Computed values

We ran GGA-PBEsol on the band of the bend of CH bonded to two C and Hf (mixed with the Si-O stretch of OH bonded to Si; the 4th highest in wavenumber of 5 such; 5 modes per cell) at the reacting site after the step O-Hf(C5H5)2Cl* + H2O → O-Hf(C5H5)2(OH)* + HCl (earlier: HfCp2Cl2 binds at O-H and loses Cl as HCl) on α-cristobalite SiO2(101) with 4.9 single silanols per nm² (1.6 nm² cell) (remark: not checked against measurements; another conformer than in r2SCAN+rVV10; the product may have lower forms) and found that its absolute IR intensity A per cell (E-field perpendicular to the surface) is 36 km/mol.